{"formula": "bare Mo(110) vs. amorphous Si3N4 (4.3 nm⁻² NH2, 4.3 nm⁻² NH)", "case": "initial uptake of Mo(CO)6 after the inhibitor 1-hexyne (100 Pa; a full layer wherever it stays), precursor gas at 10 Pa", "xc": "transition-state theory on r²SCAN+rVV10 (no better than guessing on published processes)", "remark": "this method missed its lab check on sticking probabilities; first steps on ideal surfaces, not a film's selectivity; one patch of a glass that a learned potential made; the slab has a lower form; this approach missed its lab check on selectivity; uptake on Mo(110) may be too low", "log10 of the uptake rate on Mo(110) over that on Si3N4 (150 °C)": -60.0, "log10 of the uptake rate on Mo(110) over that on Si3N4 (250 °C)": -49.1, "log10 of the uptake rate on Mo(110) over that on Si3N4 (350 °C)": -41.8}